## TiFe2Sn (#123)
DFT-r2SCAN results
shear modulus (Hill average): 126.2 GPa
Young's modulus (Hill average): 312.2 GPa
elastic constant C11: 354.6 GPa
elastic constant C12: 117.2 GPa
elastic constant C13: 122.4 GPa
elastic constant C33: 351.6 GPa

## MgCd3SeTe3 (#38)
PET-MAD-S 1.6 (machine-learned potential) results
shear modulus (Hill average): 12.80 GPa
Young's modulus (Hill average): 34.64 GPa
Poisson's ratio (Hill average): 0.353
longitudinal speed of sound in a polycrystal: 3.307 km/s
transverse speed of sound in a polycrystal: 1.577 km/s
elastic Debye temperature: 164.3 K